DFT results

## Cu3SbSe4 [I-42m], +1% uniaxial strain along [001]
GGA-PBEsol results
N(E) within ~0.2 eV of E_F: 0.332 states/eV per atom
E_strain: 0.200 meV atom⁻¹
applied uniaxial stress (σ > 0 for tension): 0.395 GPa

## Ti2Ta5 [R-3m], uniaxial [11-20] strain of +2%
r2SCAN meta-GGA results
N(E) within ~0.2 eV of E_F: 1.587 states/eV per atom
E_strain: 2.472 meV atom⁻¹
applied uniaxial stress (σ > 0 for tension): 2.374 GPa

## Ru2Mo2Si3Ge [P4mm]
HSE06 hybrid DFT results
N(E) within ~0.2 eV of E_F: 0.553 states/eV per atom

## AlSi4Mo5 [P4/mmm]
GGA-PBEsol results
N(E) within ~0.2 eV of E_F: 1.131 states/eV per atom

## TiWPt2Al4 [Pmm2], -2% biaxial strain in the (001) plane
r2SCAN meta-GGA results
N(E) within ~0.2 eV of E_F: 0.459 states/eV per atom
E_strain: 12.04 meV atom⁻¹
mean biaxial stress (tension positive): -6.586 GPa

## La3Au2 [P4/mbm]
LDA (VWN) results
N(E) within ~0.2 eV of E_F: 1.202 states/eV per atom

## Zr2FeIr2CoAl2 [P-4m2], +1.5% uniaxial strain along [001]
r2SCAN meta-GGA results
remark: doubtful: the cells may be in different spin or electronic states, so their differences needn't come from the stated change
N(E) within ~0.2 eV of E_F: 0.282 states/eV per atom
spin polarization near the Fermi level: 3.19 %
max. atomic spin moment m_s: 1.403 Bohr magnetons
E_strain: 1.782 meV atom⁻¹
applied uniaxial stress (σ > 0 for tension): 1.786 GPa

## YCuO3 [R-3c], ε_biax = +1.6% in the (0001) plane
HSE06 hybrid DFT results
N(E) within ~0.2 eV of E_F: 0.174 states/eV per atom
E_strain: 5.976 meV atom⁻¹
mean biaxial stress (tension positive): 5.524 GPa

## MgSc3Pt2 [P4/mmm]
MS-PBEl results
N(E) within ~0.2 eV of E_F: 0.587 states/eV per atom

## Li8In [I4/mmm], on the lattice of Li8Ag
r2SCAN meta-GGA results
remark: doubtful: the k-mesh, or the interpolation on it, may be too coarse
N(E) within ~0.2 eV of E_F: 0.363 states/eV per atom

## Sr2IrPtGa4 [Amm2], ε_biax = -1.5% in the (001) plane
DFT-LDA results
N(E) within ~0.2 eV of E_F: 0.466 states/eV per atom

## AgAl2S4 [P-42m], biaxially strained by +1.5% in the (001) plane, cell otherwise fixed
N12 results
N(E) within ~0.2 eV of E_F: 0.689 states/eV per atom
E_strain: 2.841 meV atom⁻¹
mean biaxial stress (tension positive): 1.593 GPa